Computed values

B3LYP-D4/C-PCM with no outer waters run on aqueous [VO(C2HO4)(C2H2O4)(OH)(H2O)2]⁺, distorted octahedral, singlet, ligand bound by 2 carboxyl O, protonated at carboxyl O ×3; ligand, in any protonation state: oxalate finished: shortest V–O bond distance to the ligand's carboxyl O = 1.871 angstrom, longest V–O(carboxyl) bond length = 2.411 angstrom, V–O(oxido) bond length = 1.552 angstrom, r(V-OH) = 1.753 angstrom, shortest bond distance between vanadium and an aqua ligand = 2.066 angstrom, longest V–OH2 bond length = 2.079 angstrom